Computed values

Formula, System, Functional, Remark, Result
low-density amorphous structure of InGaZnO₄ at 5.53 grams per cubic centimetre, "O atom (neighbours Ga at 1.81 Å (which has 5 O), Zn at 1.92 Å (4 O), Zn at 1.93 Å (4 O); 3.36 Å from the defect) at an O vacancy (charge 0; the missing O was bonded to 2 In and 1 Ga; nearest metals Ga at 1.2 Å, In at 1.8 Å, In at 2.6 Å, Ga at 3.3 Å and Zn at 3.6 Å), convolved with a 1 eV broadening function, energies calibrated on the observed peak of ZnO", r²SCAN with half a core hole, not checked against measurements; a learned potential made the glass, maximum cross section σ_max of the sole O K-edge absorption peak 1.30 Mb
a-In-Ga-O (cation ratio In:Ga = 1:5), "O atom (neighbours Ga at 1.78 Å (which has 4 O), Ga at 1.78 Å (4 O)), quenched sample no. 6, free of defects, convolved with a 1 eV broadening function, energies calibrated on the observed peak of ZnO", r²SCAN with a full core hole, not checked against measurements; a learned potential made the glass, O K-edge XAS peak cross-section (1st of 3 peaks) 0.83 Mb; σ_abs at O K-edge peak 2 of 3 0.91 Mb; O K-edge XANES peak cross-section (peak 3 of 3) 0.52 Mb
"In-Ga-Zn oxide (amorphous, 1:4:1 metal atomic ratio)", "O atom (neighbours Ga at 1.81 Å (which has 4 O), Zn at 1.89 Å (4 O), Zn at 1.98 Å (5 O)), quenched sample no. 5, free of defects, convolved with a 1 eV broadening function, energies calibrated on the observed peak of ZnO", r²SCAN with a full core hole, not checked against measurements; a learned potential made the glass, O K-edge XAS peak cross-section (1st of 4 peaks) 1.12 Mb; σ_abs at O K-edge peak 2 of 4 0.80 Mb; O K-edge XANES peak cross-section (peak 3 of 4) 0.46 Mb; σ_abs at the 4th of 4 O K-edge maxima 0.36 Mb
amorphous In-Ga-Zn oxide (In:Ga:Zn = 5:1:6), "O atom (neighbours Zn at 1.90 Å (which has 4 O), In at 2.13 Å (6 O), In at 2.17 Å (6 O), In at 2.40 Å (6 O)), defect-free, quenched sample 7, 1 eV broadening, energy scale calibrated to ZnO's measured peak", r²SCAN with half a core hole, not checked against measurements; a learned potential made the glass, O K-edge XAS peak cross-section (1st of 3 peaks) 1.02 Mb; σ_abs at O K-edge peak 2 of 3 1.07 Mb; O K-edge XANES peak cross-section (peak 3 of 3) 0.38 Mb
"In-Ga-Zn oxide (amorphous, 5:1:3 metal atomic ratio)", "O atom (neighbours Ga at 1.81 Å (which has 4 O), In at 2.10 Å (6 O), In at 2.27 Å (5 O); 3.37 Å from the defect) at an O vacancy (charge 0; the missing O was bonded to 4 In; nearest metals In at 1.8 Å, In at 1.9 Å, In at 1.9 Å, In at 3.6 Å and In at 3.7 Å), convolved with a 1 eV broadening function, energies calibrated on the observed peak of ZnO", r²SCAN with half a core hole, not checked against measurements; a learned potential made the glass, O K-edge XAS peak cross-section (1st of 3 peaks) 0.82 Mb; σ_abs at O K-edge peak 2 of 3 1.08 Mb; O K-edge XANES peak cross-section (peak 3 of 3) 0.41 Mb
a-Ga-Zn-O (cation ratio Ga:Zn = 1:5), "O atom (neighbours Zn at 1.93 Å (which has 3 O), Zn at 1.94 Å (4 O), Zn at 1.95 Å (4 O), Zn at 2.15 Å (4 O)), quenched sample no. 5, free of defects, convolved with a 1 eV broadening function, energies calibrated on the observed peak of ZnO", r²SCAN with a full core hole, not checked against measurements; a learned potential made the glass, O K-edge XAS peak cross-section (1st of 3 peaks) 0.95 Mb; σ_abs at O K-edge peak 2 of 3 0.86 Mb; O K-edge XANES peak cross-section (peak 3 of 3) 0.62 Mb
"In-Ga-Zn oxide (amorphous, 3:1:1 metal atomic ratio)", "O atom (neighbours Ga at 1.88 Å (which has 5 O), Ga at 2.00 Å (5 O), In at 2.17 Å (6 O)), quenched sample no. 5, free of defects, convolved with a 1 eV broadening function, energies calibrated on the observed peak of ZnO", r²SCAN with half a core hole, not checked against measurements; a learned potential made the glass, O K-edge XAS peak cross-section (1st of 3 peaks) 1.43 Mb; σ_abs at O K-edge peak 2 of 3 0.87 Mb; O K-edge XANES peak cross-section (peak 3 of 3) 0.89 Mb
a-In-Zn-O (cation ratio In:Zn = 1:3), "O atom (neighbours Zn at 2.00 Å (which has 4 O), Zn at 2.00 Å (4 O), Zn at 2.09 Å (4 O), In at 2.16 Å (5 O); 3.21 Å from the defect) at an O vacancy (charge 0; the missing O was bonded to 2 In and 2 Zn; nearest metals In at 1.5 Å, In at 2.0 Å, Zn at 2.5 Å, Zn at 2.9 Å and Zn at 3.0 Å), convolved with a 1 eV broadening function, energies calibrated on the observed peak of ZnO", r²SCAN with half a core hole, not checked against measurements; a learned potential made the glass; includes a lasting rearrangement of the glass, O K-edge XAS peak cross-section (1st of 3 peaks) 1.14 Mb; σ_abs at O K-edge peak 2 of 3 1.26 Mb; O K-edge XANES peak cross-section (peak 3 of 3) 0.50 Mb